Simulation summary

[HSE06] zirconium platinum germanide (ZrPtGe) (F-43m), at 4.5 GPa: computed lowest direct bandgap = 2.529 eV
[r2SCAN] silver zinc gallium selenide (AgZn2GaSe4) (I-42m), -2.4% uniaxial strain along [110] (remark: without LO-TO splitting): ω_max(Γ) = 253 cm^-1
[PET-MAD-S 1.6+D3(BJ) (machine-learned potential)] Sc3Se2SF3 (R32): volume = 15.1 Å³/atom
[r²SCAN-L] Cd3Se2Te (P3m1): ΔEf = -0.64 eV per atom
[PBEsol] Zr2AuZn intermetallic (P4/mmm): volume = 18.4 Å³/atom
[PBEsol] calcium thorium sulfide (Ca2ThS4) (Cmmm), -4.5% uniaxial strain along [001], other dimensions held: frequency of the lowest Γ-point optical mode (negative values denote imaginary frequencies) = 59.91 cm^-1, mean high-frequency relative permittivity = 5.282, zero-frequency electronic refractive index (directional average) = 2.298
[r2SCAN] SnPbSSe (R3m): volume = 27.1 Å³/atom
[GAM] Pb2SnCGe2 (I-4m2): ΔEf = 0.79 eV per atom